Calculated properties

FeB-type HfSi (Pnma), dilute Na solute; r2SCAN; solution energy of Na on the Hf site: 1.36 eV; Hf-site substitutional solution enthalpy of Na at solute saturation: 1.50 eV; ΔV per Na-for-Hf substitution: 4.3 Å3; solute–vacancy binding energy of Na substituting for Hf: 0.19 eV